First-principles data

Crystal, Symmetry, Case, Theory, Remark, Result
Cu2InAlO4, P-3m1, -, MACE-MPA-0 (machine-learned potential), -, volume 12.3 Å³/atom
CdZn3O4, Imm2, -, DFT-PBEsol, doubtful: the gap is so narrow that the bands may be inverted, hole mass (harmonic mean over directions) 1.012 m_e
indium(II) sulfide, -, "freestanding sheet, uniaxial strain εyy = +0.75%, y in-plane and ⊥ shortest lattice vector", DFT-PBE, -, electron affinity 4.69 eV
In2Al2P3As, Pm, -, DFT-PBEsol, -, longitudinal speed of sound in a polycrystal 5.489 km/s; transverse speed of sound in a polycrystal 3.010 km/s; elastic Debye temperature 349.1 K
monoclinic Ta3Ru3P2, Pm, -, DFT-PBEsol, -, density 12.59 g/cm³; mean distance to the nearest neighbour 2.438 Å; lattice constant a 4.656 Å; lattice constant b 3.440 Å; lattice constant c 7.496 Å; β of the conventional cell 93.88 °
CrNbSe4, -, freestanding sheet, revPBE, -, net moment 0.49 μB/atom
macedonite (lead(II) titanate), -, "+1.6% strain along [110], no Poisson relaxation", HSEsol, -, computed smallest direct gap 3.494 eV
tetragonal SnMgS2, I4mm, -, HSE06@PBE, -, computed band gap 1.71 eV